When MoW2O9 [Cmmm] (-0.75% uniaxial strain along [001]) is calculated with DFT-PBEsol, the lattice constant a is 7.411 Å, the lattice constant b is 12.80 Å, the lattice constant c is 3.774 Å, the density is 5.634 g/cm³, the mean distance to the nearest neighbour is 1.894 Å and the shortest distance from O to its first shell of neighbours is 1.887 Å.
When CuAu [Pmmn] is calculated with DFT-PBEsol (remark: doubtful), the lattice constant a is 2.801 Å and the lattice constant c is 5.728 Å.